Compound  Symmetry  Method  Result
N₃Zr₄  R3̄m  r2SCAN-L  density of states within about 0.2 eV of the Fermi energy 0.557 states/eV per atom
Co₄CuTi₃  R3̄m  PBEsol  lowest optical phonon frequency at Γ (imaginary shown as negative) 135.2 1/cm